Computed values

A random atom in non-crystalline Ga-Zn oxide of metal composition Ga:Zn = 1:5 (defect-free) was studied in HSE06 ΔSCF on r2SCAN geometries (remark: not checked against measurements; a learned potential made the glass), where its E<sub>b</sub>(Zn 2p, highest of 4 sites) − E<sub>b</sub>(Zn 2p, defect-free film mean) equals 0.89 eV and its intersite spread in the chemical shift of the Zn 2p photoelectron binding energy (1σ, 4 sites) equals 0.49 eV. Within r2SCAN ΔSCF, a Zn atom (with a share of the trapped electrons; neighbours O at 2.06, 2.10 and 2.24 Å; nearest metal Zn at 2.57 Å; 1.67 Å from the defect) at an O vacancy (charge 0; the missing O was bonded to 1 In and 2 Zn; nearest metals Zn at 1.7 Å, Zn at 1.7 Å, In at 2.5 Å, Ga at 3.6 Å and Zn at 3.6 Å) in amorphous phase of InGaZnO<sub>4</sub> (270 K/ps quench) (remark: not checked against measurements; a learned potential made the glass) is found to have a ΔE<sub>B</sub>(Zn 2p) with respect to the pristine-film Zn average of 0.00 eV. A Zn atom (with a share of the trapped electrons; neighbours O at 1.92, 1.96 and 2.33 Å; nearest metal In at 2.61 Å; 2.41 Å from the defect) at interstitial H (charge -1; as a hydroxyl; nearest metals Zn at 2.4 Å, In at 2.7 Å, In at 2.8 Å, Ga at 2.9 Å and In at 3.1 Å) in amorphous 2:2:1 indium-gallium-zinc oxide was studied in HSE06 ΔSCF on r2SCAN geometries (remark: not checked against measurements; a learned potential made the glass; metals trap two of the electrons, and in HSE06 such forms are almost never as stable as charge +1; without the cell's charged background, about 0.2 eV higher per unit of positive charge), where its ΔE<sub>B</sub>(Zn 2p) with respect to the pristine-film Zn average equals -0.31 eV. Within LAK ΔSCF on r2SCAN geometries, a Zn atom (neighbours O at 1.83, 1.91 and 2.20 Å; H at 1.65 Å; nearest metal Ga at 2.74 Å; 1.65 Å from the defect) at an O vacancy holding one H (charge +1; as H on metal; the missing O was bonded to 1 In and 3 Zn; nearest metals Zn at 1.8 Å, In at 2.1 Å, Zn at 2.3 Å, Zn at 2.5 Å and Zn at 3.6 Å) in amorphous 1:1:2 indium-gallium-zinc oxide (remark: not checked against measurements; a learned potential made the glass; without the cell's charged background, about 0.2 eV higher per unit of positive charge) is found to have a ΔE<sub>B</sub>(Zn 2p) with respect to the pristine-film Zn average of 0.32 eV. A Zn atom (neighbours O at 1.90, 1.90, 2.04 and 2.19 Å; nearest metal Ga at 2.82 Å; 2.99 Å from the defect) at interstitial H (charge +1; as a hydroxyl; nearest metals Zn at 2.5 Å, Zn at 2.5 Å, In at 2.7 Å, Ga at 2.9 Å and Zn at 3.0 Å) in amorphous 1:3:6 indium-gallium-zinc oxide was studied in LAK ΔSCF on r2SCAN geometries (remark: not checked against measurements; a learned potential made the glass; the structure isn't a minimum in HSE06; without the cell's charged background, about 0.2 eV higher per unit of positive charge), where its ΔE<sub>B</sub>(Zn 2p) with respect to the pristine-film Zn average equals 0.30 eV. Within r2SCAN ΔSCF on HSE06 geometries, a Zn atom (bonded to 3 O at 1.98 to 2.12 Å and 1 C at 2.00 Å; bonded to the added C; 3.6 Å into the amorphous InGaZn4O7 from the interface) at C on O's site with added H (charge -1; 1.6 Å into the amorphous InGaZn4O7 from the interface) in a stack of amorphous Al2O3 on amorphous InGaZn4O7 (remark: atoms' shifts narrowly missed their lab check; one small model of the interface; a lower structure may be missing) is found to have a XPS binding-energy shift of Zn 2p from the same atom's defect-free value of -0.49 eV. Within HSE06 ΔSCF on r2SCAN geometries, a Zn atom (neighbours O at 1.92, 1.94 and 2.14 Å; H at 1.68 Å; nearest metal Zn at 3.05 Å; 1.68 Å from the defect) at an O vacancy holding one H (charge +1; as H on metal; the missing O was bonded to 2 Ga and 2 Zn; nearest metals Zn at 1.8 Å, Zn at 2.0 Å, Ga at 2.5 Å, Zn at 3.0 Å and Ga at 3.0 Å) in non-crystalline Ga-Zn oxide of metal composition Ga:Zn = 1:1 (remark: not checked against measurements; a learned potential made the glass; without the cell's charged background, about 0.2 eV higher per unit of positive charge) is found to have a ΔE<sub>B</sub>(Zn 2p) with respect to the pristine-film Zn average of 0.05 eV. Within LAK ΔSCF on r2SCAN geometries, a Zn atom (neighbours O at 1.99, 2.00 and 2.02 Å; H at 1.57 Å; nearest metal In at 3.06 Å; 1.57 Å from the defect) at interstitial H (charge -1; as H on metal; nearest metals Zn at 1.6 Å, In at 2.1 Å, In at 2.9 Å, In at 3.0 Å and In at 3.1 Å) in amorphous 4:2:3 indium-gallium-zinc oxide (remark: not checked against measurements; a learned potential made the glass; usually not the lowest form at this charge; without the cell's charged background, about 0.2 eV higher per unit of positive charge) is found to have a ΔE<sub>B</sub>(Zn 2p) with respect to the pristine-film Zn average of 0.10 eV. A Zn atom (bonded to 3 O at 1.92 to 2.12 Å and 1 Cl at 2.36 Å; bonded to the added Cl; 0.2 Å into the amorphous InGa3Zn2O8 from the interface) at an O vacancy with added Cl (charge +1; 0.8 Å into the amorphous InGa3Zn2O8 from the interface) in a stack of amorphous Al<sub>2</sub>O<sub>3</sub>/amorphous InGa<sub>3</sub>Zn<sub>2</sub>O<sub>8</sub> heterostructure was studied in HSE06 ΔSCF (remark: atoms' shifts narrowly missed their lab check; one small model of the interface), where its XPS binding-energy shift of Zn 2p from the same atom's defect-free value equals 0.76 eV. Within LAK ΔSCF on r2SCAN geometries, a Zn atom (neighbours O at 1.98, 1.99, 1.99 and 2.04 Å; nearest metal Zn at 2.71 Å; 2.05 Å from the defect) at an O vacancy (charge +2; the missing O was bonded to 4 Zn; nearest metals Zn at 1.7 Å, Zn at 2.1 Å, Zn at 2.9 Å, Zn at 2.9 Å and Zn at 3.0 Å) in non-crystalline In-Zn oxide of metal composition In:Zn = 1:5 (remark: not checked against measurements; a learned potential made the glass; without the cell's charged background, about 0.2 eV higher per unit of positive charge) is found to have a ΔE<sub>B</sub>(Zn 2p) with respect to the pristine-film Zn average of 0.08 eV. A Zn atom (bonded to 4 O at 1.95 to 2.09 Å; 6.3 Å into the amorphous InGaZnO4 from the interface) in a stack of amorphous SiO<sub>2</sub>/amorphous InGaZnO<sub>4</sub> heterostructure was studied in PBEsol ΔSCF on HSE06 geometries (remark: atoms' shifts narrowly missed their lab check; one small model of the interface), where its Zn 2p BE shift (reference: mean peak position inside the amorphous InGaZnO<sub>4</sub> film) equals 0.17 eV, its initial-state (IS) term of the Zn 2p core-level shift (CLS) with the mean line inside the amorphous InGaZnO<sub>4</sub> taken as zero equals 0.12 eV and its electronic relaxation contribution to the Zn 2p BE shift from the average over interior zinc atoms of the amorphous InGaZnO<sub>4</sub> equals 0.05 eV. Within LAK ΔSCF on r2SCAN geometries, a Zn atom (neighbours O at 1.93, 1.97 and 2.20 Å; H at 1.59 Å; nearest metal Zn at 2.78 Å; 1.59 Å from the defect) at an O vacancy holding one H (charge -1; as H on metal; the missing O was bonded to 2 In and 1 Zn; nearest metals In at 1.6 Å, In at 1.8 Å, Zn at 2.3 Å, In at 3.2 Å and In at 3.3 Å) in amorphous In-Zn oxide (In:Zn = 1:1) (remark: not checked against measurements; a learned potential made the glass; the structure isn't a minimum in HSE06; it may ionize in a larger cell; metals trap two of the electrons, and in HSE06 such forms are almost never as stable as charge +1; without the cell's charged background, about 0.2 eV higher per unit of positive charge) is found to have a ΔE<sub>B</sub>(Zn 2p) with respect to the pristine-film Zn average of 0.33 eV. A Zn atom (neighbours O at 1.97, 2.01 and 2.03 Å; H at 1.61 Å; nearest metal Ga at 3.05 Å; 1.61 Å from the defect) at an O vacancy holding two H (charge +2; as one H on metal and a hydroxyl; the missing O was bonded to 2 In, 1 Ga and 1 Zn; nearest metals Zn at 1.9 Å, In at 2.2 Å, Ga at 2.4 Å, In at 2.6 Å and Zn at 3.2 Å) in amorphous 2:1:2 indium-gallium-zinc oxide was studied in HSE06 ΔSCF on r2SCAN geometries (remark: not checked against measurements; a learned potential made the glass; without the cell's charged background, about 0.2 eV higher per unit of positive charge), where its ΔE<sub>B</sub>(Zn 2p) with respect to the pristine-film Zn average equals 0.47 eV. A metal with a share of the trapped electrons at interstitial H (charge -1; with two electrons trapped on metals) in amorphous 1:1:4 indium-gallium-zinc oxide was studied in r2SCAN ΔSCF (remark: not checked against measurements; a learned potential made the glass; without the cell's charged background, about 0.2 eV higher per unit of positive charge; most sites may ionize in a larger cell; some sites include a lasting rearrangement of the glass; most sites are probably less stable than at charge +1), where its average Zn 2p binding energy shift for 9 sites occupied by Zn, with respect to the Zn average in the defect-free film equals -0.11 eV, its Zn 2p BE shift vs. the defect-free film's Zn mean (lowest of 9 Zn sites) equals -0.61 eV and its Zn 2p core-level binding energy shift relative to the Zn average in the defect-free film (maximum over 9 sites where the atom is Zn) equals 0.27 eV. A Zn atom (neighbours O at 1.93, 1.98 and 2.00 Å; H at 1.69 Å; nearest metal Zn at 2.79 Å; 1.69 Å from the defect) at an O vacancy holding two H (charge +2; as one H on metal and a hydroxyl; the missing O was bonded to 1 In and 3 Zn; nearest metals Zn at 1.9 Å, Zn at 1.9 Å, In at 2.4 Å, Zn at 2.5 Å and Zn at 3.0 Å) in amorphous In-Zn oxide (In:Zn = 1:3) was studied in HSE06 ΔSCF on r2SCAN geometries (remark: not checked against measurements; a learned potential made the glass; without the cell's charged background, about 0.2 eV higher per unit of positive charge), where its ΔE<sub>B</sub>(Zn 2p) with respect to the pristine-film Zn average equals 0.93 eV. A Zn atom (with a share of the trapped electrons; neighbours O at 1.93, 2.01 and 2.22 Å; nearest metal Ga at 2.37 Å; 4.56 Å from the defect) at an O vacancy holding one H (charge -1; as H on metal; the missing O was bonded to 3 In and 1 Ga; nearest metals In at 1.8 Å, In at 2.4 Å, Ga at 2.6 Å, In at 3.5 Å and In at 3.6 Å) in amorphous 2:1:1 indium-gallium-zinc oxide was studied in HSE06 ΔSCF on r2SCAN geometries (remark: not checked against measurements; a learned potential made the glass; it may ionize in a larger cell; metals trap two of the electrons, and in HSE06 such forms are almost never as stable as charge +1; includes a lasting rearrangement of the glass; without the cell's charged background, about 0.2 eV higher per unit of positive charge), where its ΔE<sub>B</sub>(Zn 2p) with respect to the pristine-film Zn average equals -0.35 eV. Within LAK ΔSCF on r2SCAN geometries, a Zn atom (neighbours O at 1.87, 1.91, 2.08 and 2.10 Å; nearest metal Ga at 2.68 Å; 2.24 Å from the defect) at interstitial H (charge +1; as a hydroxyl; nearest metals Zn at 2.2 Å, Zn at 2.4 Å, Zn at 2.5 Å, Ga at 2.7 Å and Zn at 2.9 Å) in non-crystalline Ga-Zn oxide of metal composition Ga:Zn = 2:1 (remark: not checked against measurements; a learned potential made the glass; without the cell's charged background, about 0.2 eV higher per unit of positive charge) is found to have a ΔE<sub>B</sub>(Zn 2p) with respect to the pristine-film Zn average of 0.52 eV. Within HSE06 ΔSCF on r2SCAN geometries, a Zn atom (neighbours O at 1.86, 1.93 and 1.95 Å; nearest metal Ga at 2.91 Å; 2.83 Å from the defect) at an O vacancy (charge +2; the missing O was bonded to 2 In and 1 Zn; nearest metals In at 2.3 Å, In at 2.6 Å, Zn at 2.8 Å, Ga at 2.9 Å and Ga at 3.4 Å) in amorphous 3:2:1 indium-gallium-zinc oxide (remark: not checked against measurements; a learned potential made the glass; without the cell's charged background, about 0.2 eV higher per unit of positive charge) is found to have a ΔE<sub>B</sub>(Zn 2p) with respect to the pristine-film Zn average of 0.24 eV. Within r2SCAN ΔSCF on HSE06 geometries, a Zn atom (bonded to 4 O at 1.92 to 1.98 Å; 6.3 Å into the amorphous InGaZnO4 from the interface) in a stack of amorphous HfO2 on amorphous InGaZnO4 (remark: atoms' shifts narrowly missed their lab check; one small model of the interface) is found to have a Zn 2p BE shift (reference: mean peak position inside the amorphous InGaZnO<sub>4</sub> film) of -0.26 eV. A Zn atom (with a share of the trapped electrons; neighbours O at 1.95, 1.99 and 2.11 Å; nearest metal Ga at 2.34 Å; 3.88 Å from the defect) at interstitial H (charge -1; as a hydroxyl; nearest metals Zn at 2.3 Å, Zn at 2.4 Å, Ga at 2.5 Å, Ga at 2.6 Å and In at 2.6 Å) in amorphous 3:1:1 indium-gallium-zinc oxide was studied in HSE06 ΔSCF on r2SCAN geometries (remark: not checked against measurements; a learned potential made the glass; it may ionize in a larger cell; metals trap two of the electrons, and in HSE06 such forms are almost never as stable as charge +1; without the cell's charged background, about 0.2 eV higher per unit of positive charge), where its ΔE<sub>B</sub>(Zn 2p) with respect to the pristine-film Zn average equals -0.26 eV. Within LAK ΔSCF on r2SCAN geometries, a Zn atom (with a share of the trapped electrons; neighbours O at 1.95, 1.98 and 1.98 Å; nearest metal Zn at 2.59 Å; 2.32 Å from the defect) at interstitial H (charge -1; as a hydroxyl; nearest metals Zn at 2.3 Å, Zn at 2.4 Å, Ga at 2.6 Å, Ga at 2.6 Å and Ga at 2.9 Å) in non-crystalline Ga-Zn oxide of metal composition Ga:Zn = 1:2 (remark: not checked against measurements; a learned potential made the glass; metals trap two of the electrons, and in HSE06 such forms are almost never as stable as charge +1; without the cell's charged background, about 0.2 eV higher per unit of positive charge) is found to have a ΔE<sub>B</sub>(Zn 2p) with respect to the pristine-film Zn average of 0.21 eV.